## Rb3TbDy2O6 [C2/m]
r²SCAN results
remark: 4f levels left out
calculated min. direct gap: 4.16 eV

## CsBiHgCl6 [P312]
HSE results
calculated min. direct gap: 4.33 eV
calculated E_gap with SO coupling: 3.87 eV
calculated direct gap E_g,dir with spin-orbit coupling included: 3.87 eV

## CaCeReH6 [F-43m]
HSE results
calculated min. direct gap: 2.90 eV

## Co2P2O7·2H2O [P21/c]
r²SCAN+U results
calculated min. direct gap: 3.74 eV

## SrLaNiTaO6 [Cm]
HSE results
calculated min. direct gap: 4.02 eV
calculated E_gap with SO coupling: 3.85 eV

## Ag2SiS3 [P2_1/c]
GW (G0W0@r²SCAN) results
calculated min. direct gap: 2.84 eV
quasiparticle residue at the top of the valence band: 0.77
quasiparticle weight at the conduction band minimum: 0.80
calculated E_gap with SO coupling: 2.62 eV
calculated direct gap E_g,dir with spin-orbit coupling included: 2.82 eV

## K2Cu2NiF6 [C2/m]
HSE results
calculated min. direct gap: 3.18 eV

## CdFeSnO4 [Imma]
HSE results
calculated min. direct gap: 0.29 eV

## Li6PbI8 [Fm-3m]
HSE results
calculated min. direct gap: 4.04 eV
calculated E_gap with SO coupling: 3.09 eV
calculated direct gap E_g,dir with spin-orbit coupling included: 3.52 eV

## Rb2Hg(SeO3)2 [R-3m]
HSE results
calculated min. direct gap: 3.76 eV
calculated E_gap with SO coupling: 3.67 eV
calculated direct gap E_g,dir with spin-orbit coupling included: 3.71 eV

## K2Ti2O3Se2 [C2/m]
HSE results
calculated min. direct gap: 2.54 eV
calculated E_gap with SO coupling: 2.38 eV

## C36H42O2 [P-1]
HSE results
calculated min. direct gap: 2.66 eV
calculated E_gap with SO coupling: 2.62 eV

## Cs2La2CeO6 [C2/m]
HSE results
calculated min. direct gap: 4.33 eV
calculated E_gap with SO coupling: 4.17 eV
calculated direct gap E_g,dir with spin-orbit coupling included: 4.17 eV

## CsBaMnS4 [P2_1/m]
HSE results
calculated min. direct gap: 1.30 eV

## LiFeBr3 [Ama2]
HSE results
calculated min. direct gap: 3.91 eV

## C15H12N2OS [P-1]
HSE results
calculated min. direct gap: 2.74 eV
calculated E_gap with SO coupling: 2.35 eV

## Sr4Nb2O9 [Immm]
HSE results
calculated min. direct gap: 4.36 eV
calculated E_gap with SO coupling: 4.35 eV

## CsPbMn2Cl8 [P-3]
HSE results
calculated min. direct gap: 0.75 eV
calculated E_gap with SO coupling: 0.68 eV

## Na2Fe(SO4)2·2H2O [P2_1/c]
HSE results
calculated min. direct gap: 4.32 eV

## Hf3Pt4Bi4 [I-42m]
HSE results
calculated min. direct gap: 0.74 eV
calculated E_gap with SO coupling: 0.47 eV
calculated direct gap E_g,dir with spin-orbit coupling included: 0.61 eV

## Sn2O(SO4) [P-42_1c]
r²SCAN results
calculated min. direct gap: 3.95 eV
calculated E_gap with SO coupling: 3.93 eV

## Cs2RbTlBi2 [Ibam]
HSE results
calculated min. direct gap: 0.63 eV
calculated E_gap with SO coupling: 0.00 eV

## Cs2MgI2Br2 [I4/mmm]
r²SCAN+rVV10 results
calculated min. direct gap: 4.07 eV
calculated E_gap with SO coupling: 3.48 eV

## wurtzite AlP [P6_3mc]
GW (G0W0@r²SCAN) results
calculated min. direct gap: 3.59 eV
quasiparticle residue at the top of the valence band: 0.77
quasiparticle weight at the conduction band minimum: 0.80
experiment: AlP (zincblende, F-43m): smallest direct gap 3.63 eV (at zone centre, extrapolated to 0 K)